DFT results

Crystal & Method & Remark & Result \\
\hline
the gas-phase reaction SiH3(NMe2) → SiH4 + MeN=CH2 & ωB97M-V//PBE0-D3(BJ) & not checked against measurements & enthalpy of activation at 298 K (one step) 327.4 kJ/mol; Gibbs free energy of activation at 298 K and 1 bar (one step) 328 kJ/mol; Gibbs free energy of activation at 500 K and 1 bar (one step) 329 kJ/mol; Gibbs free energy of activation at 700 K and 1 bar (one step) 330 kJ/mol \\
gas-phase reaction Al(NEtMe)3 → AlH(NEtMe)2 + MeN=CHMe & ωB97M(2)//PBE0-D3(BJ) & not checked against measurements & enthalpy of activation at 298 K (one step) 160.2 kJ/mol \\